Calculated properties

When AlGa3In2Sb4As2 [Cm] is calculated with HSE06 (remark: doubtful: it includes the strain energy of another functional's geometry), the In2Ga3AlAs6–In2Ga3AlSb6 mixing energy (Cm endmembers as reference) is 31.92 meV per atom.
When In2Ga3AlSb2As4 [Cm] is calculated with r2SCAN, the In2Ga3AlAs6–In2Ga3AlSb6 mixing energy (Cm endmembers as reference) is 16.16 meV per atom.